RPBE//rev-vdW-DF2 run on SiO adsorbed on Mo(110) already carrying 10.7 O adatoms per square nanometre, supercell area of 1.12 nm² (remark: the same calculation in rev-vdW-DF2 missed its lab check on clean surfaces; the layer has a lower arrangement that the search missed) finished: ΔE_ads (negative for stable adsorption) = -1.97 eV, change in adsorption energy relative to the clean surface (positive = weaker binding) = 0.73 eV
RPBE-D3//r2SCAN+rVV10 run on SiH₃(NiPr₂) adsorbed on Cl-terminated Ge(100)-(2×1) with one Cl per dimer atom, undissociated, 0.78 molecules/nm² (remark: not checked against measurements; at best metastable, as a reacted form is lower in r2SCAN+rVV10) finished: binding energy to the surface (negative if bound) = -0.39 eV